Simulation summary

| crystal | space group | system | functional | remark | result |
|---|---|---|---|---|---|
| Yb2FeS4 | I41/amd | Ag substituting for Fe, 1 in 4 | GGA-PBEsol | doubtful | average of the 4 shortest interatomic distances from the doping site 2.464 angstrom |
| In4Ga3P3As4 | Cm, no. 8 | Ti(In) (next to 3 As and 1 P), substituted fraction x = 1/12 | r²SCAN | doubtful: the k-mesh, or the interpolation on it, may be too coarse | average of the 4 shortest interatomic distances from the doping site 2.467 angstrom |
| Y2MnS4 | Cmc21, no. 36 | O(S) (site 4 of 4), substituted fraction x = 1/16 | r²SCAN | not the ground state; doubtful: the result may have an error that comes from the set-up or the analysis | average of the 4 shortest interatomic distances from the doping site 2.432 angstrom |
| CuBC4N4 (copper(I) tetracyanoborate) | P-43m, no. 215 | Ir(Cu), substituted fraction x = 1/4 | r²SCAN | - | average of the 4 shortest interatomic distances from the doping site 1.935 angstrom; ΔV/V (per-atom volumes) -3.645 % |
| Ag2V4O11 (silver vanadium oxide) | P-1, no. 2 | Zr(V) (site 2 of 2), substituted fraction x = 1/8 | HSE | - | average of the 4 shortest interatomic distances from the doping site 2.031 angstrom |
| AgBC4N4 (silver tetracyanoborate) | P-43m, no. 215 | Te(B), substituted fraction x = 1/4 | HSE | - | average of the 4 shortest interatomic distances from the doping site 2.234 angstrom; ΔV/V (per-atom volumes) 3.822 % |
| In2Te3 (indium(III) telluride) | P1, no. 1 | Al(In) (4-fold site), substituted fraction x = 1/14 | r2SCAN+D3(BJ) | - | average of the 4 shortest interatomic distances from the doping site 2.654 angstrom; ΔV/V (per-atom volumes) -0.689 % |
| Y2BiO2 | I4/mmm | Se substituting for O, 1 in 10 | GGA-PBEsol | - | average of the 4 shortest interatomic distances from the doping site 2.773 angstrom; ΔV/V (per-atom volumes) 5.347 % |
| β-cristobalite silica | I-42d, no. 122 | Te(Si), substituted fraction x = 1/8 | HSE | - | average of the 4 shortest interatomic distances from the doping site 1.946 angstrom; ΔV/V (per-atom volumes) 1.580 % |
| H4FeNBr3 | P63 | C substituting for N, 1 in 4 | r²SCAN | - | average of the 4 shortest interatomic distances from the doping site 1.086 angstrom; ΔV/V (per-atom volumes) 0.188 % |
| AgCu2PS4 | Pmn21, no. 31 | Te(Cu), substituted fraction x = 1/8 | r²SCAN | - | average of the 4 shortest interatomic distances from the doping site 2.699 angstrom; ΔV/V (per-atom volumes) 5.141 % |
| Si5Ge4Sn | C2 | Sb substituting for Sn, 16.7% Sb | r²SCAN | - | average of the 4 shortest interatomic distances from the doping site 2.634 angstrom; ΔV/V (per-atom volumes) -0.147 % |
| kesterite-type CZTS | - | Se(Cu) (site 1 of 2), substituted fraction x = 1/8 | r²SCAN | doubtful: a label or description may not fit the structure that was computed | average of the 4 shortest interatomic distances from the doping site 2.697 angstrom |
| CaB2H8 | P42/m, no. 84 | Ge(B), substituted fraction x = 1/8 | HSE | doubtful: two programs disagree under PBEsol | average of the 4 shortest interatomic distances from the doping site 1.613 angstrom |
| Sr2Cu2ZnO2S2 | I4/mmm | Cl substituting for S, 10% Cl | r²SCAN | - | average of the 4 shortest interatomic distances from the doping site 2.997 angstrom; ΔV/V (per-atom volumes) 4.837 % |
| Cu2ZnSnO4 | Pmm2 | Mg substituting for Cu (site 1 of 2), 1 in 8 | r2SCAN+D3(BJ) | - | average of the 4 shortest interatomic distances from the doping site 2.000 angstrom |
| In5Ga2As7 | R3m, no. 160 | Ge(Ga) (site 1 of 2), 16.7% Ge-doped | r²SCAN | doubtful: the k-mesh, or the interpolation on it, may be too coarse | average of the 4 shortest interatomic distances from the doping site 2.569 angstrom |
| CaAg2SnS4 | I-42m, no. 121 | Cl(S), substituted fraction x = 1/16 | r²SCAN | - | average of the 4 shortest interatomic distances from the doping site 2.892 angstrom; ΔV/V (per-atom volumes) -5.734 % |
| NiAl2O4 (nickel aluminate) | I41/amd, no. 141 | P(O), substituted fraction x = 1/16 | GGA-PBEsol | doubtful: the result may have an error that comes from the set-up or the analysis | average of the 4 shortest interatomic distances from the doping site 2.246 angstrom |
| beta-Ga2Se3 | Cc | C substituting for Ga (site 2 of 2), 1 in 12 | HSE | doubtful: the result may have an error that comes from the set-up or the analysis | average of the 4 shortest interatomic distances from the doping site 2.260 angstrom |
| MgCdZn4S6 | R3, no. 146 | Ga(Cd), substituted fraction x = 1/4 | r²SCAN | doubtful: the k-mesh, or the interpolation on it, may be too coarse | average of the 4 shortest interatomic distances from the doping site 2.446 angstrom |
| Hg2Mo2O7 | P2/c, no. 13 | vanadium replacing Mo, substituted fraction x = 1/8 | r²SCAN | - | average of the 4 shortest interatomic distances from the doping site 1.769 angstrom |
| β-silver aluminate | - | Au(Ag), substituted fraction x = 1/8 | HSE | doubtful: a label or description may not fit the structure that was computed | average of the 4 shortest interatomic distances from the doping site 2.503 angstrom |
| ferroelectric orthorhombic hafnium oxide | - | H(O) (4-fold site), 6.25% H-doped | HSE | doubtful: the result may have an error that comes from the set-up or the analysis | average of the 4 shortest interatomic distances from the doping site 2.216 angstrom |